First-principles data

Calculations on Te solute atom at the [001] symmetric tilt Σ5 (310) grain boundary in face-centred cubic Cu (solute on the most highly compressed Cu site, 0.81 nm² of boundary per solute atom) with r²SCAN (remark: this method missed its lab check) yield a dopant or impurity segregation energy, bulk Cu substitutional site as zero (negative if trapped) of -0.75 eV.